Compound  Space group  System  Theory  Remark  Result
C2CrO6Tl  R-3  neutral Cr interstitial (Cr_i), supercell size: 30 atoms  r²SCAN  doubtful  maximum spin magnetic moment on a single atom 3.619 Bohr magnetons
Fe2P-type GePt2  P-62m  Pd replacing Pt (Pd_Pt) (10-fold site), 5.56% Pd doping  optPBE-vdW  doubtful  electronic density of states near the Fermi level (within about 0.4 eV) 0.225 states/eV per atom